compound  method  remark  C–N distance in the transition state, breaking bond [Å]  abs(ν$_{imag}$) at the TS, rigid slab [cm-1]  net Bader charge on the adsorbate in the activated complex [e]  ZPE correction to E$_{a}$,fwd [eV]
the reaction CH3N(CH)CH2* → CH3NCH2* + CH* on Al-terminated Ni2Al3(10-11)  rev-vdW-DF2  -  2.33  360  -2.58  -0.11
the reaction CH3CH(CH3)NC(CH3)N* → CH3CH(CH3)NCCH3* + N* on Al/Cu-terminated θ-CuAl2(101)  rev-vdW-DF2  the surface itself rearranges  1.96  350  -2.70  -0.07